Formula  System  Functional  Remark  Adsorption energy difference from the bare surface (positive if weaker) [eV]
Ru(EtCp)2 adsorbed on Ru(0001) precovered with 7.5 NH per nm²  1.59 nm² of surface per periodic cell  rev-vdW-DF2  this method missed its lab check on clean surfaces; it binds differently on the clean surface  0.37
MoO$_{2}$Cl$_{2}$ adsorbed on CH$_{3}$-precovered Mo(321) with 7.2 CH$_{3}$ per nm²  1.11 nm² of surface per periodic cell  RPBE//rev-vdW-DF2  the same calculation in rev-vdW-DF2 missed its lab check on clean surfaces; the layer rearranges into a higher form than its reference, and a lower one may exist; an adsorbed state may be short-lived; it may split as it lands; the search may have missed a lower arrangement of the layer  3.21
NH$_{3}$(ads) on Ir(111) (1.2 CH3C5H4/nm² preadsorbed)  1.61 nm² of surface per periodic cell  RPBE//rev-vdW-DF2  the same calculation in rev-vdW-DF2 missed its lab check on clean surfaces; the clean surface's cell may differ in width  0.24
Rh(CH$_{2}$CHCH$_{2}$)$_{2}$ adsorbed on CO-precovered Rh(111) with 5.7 CO per nm²  1.57 nm² of surface per periodic cell  RPBE//rev-vdW-DF2  the same calculation in rev-vdW-DF2 missed its lab check on clean surfaces; the clean surface's cell may differ in width  0.35